Task: estimate the DD-PBE0 result for amorphous InGaZnO4 with one O atom replaced by N (O site, original bond lengths Zn–O 1.97 Å, Ga–O 2.01 Å, In–O 2.11 and 2.54 Å) (remark: a learned potential made the glass; not checked against measurements, and a related check on crystals missed; a single hole may be bound too weakly; one site in one model).
Answer: charge-state transition level (+1/0) under the CBM 1.39 eV, charge-state transition level (0/-1) under the CBM 1.11 eV, charge-state transition level (+1/0) referenced to the VBM 2.04 eV and charge-state transition level (0/-1) referenced to the VBM 2.32 eV